Calculated properties

TaCo5Zn4 (space group P4/mmm)
functional: DFT-r2SCAN
density: 9.841 g/cm3
average nearest-neighbour interatomic distance: 2.521 Å
a-axis lattice constant: 3.027 Å
c lattice constant: 13.58 Å
mean Co-site bond distance (CN = 12): 2.647 Å

AgCd2InS4 (space group I-42m)
functional: DFT-PBEsol
a-axis lattice constant: 5.823 Å
c lattice constant: 11.48 Å
density: 4.912 g/cm3
average nearest-neighbour interatomic distance: 2.492 Å

IrIn2 (space group Fddd), -1.5% axial strain in the [100] direction
functional: DFT-PBEsol
theoretical bandgap: 0.00 eV

Y4AlBi5 (space group I4/m), in the unit cell of Y4AlSb5
functional: BEEF-vdW
theoretical bandgap: 0.00 eV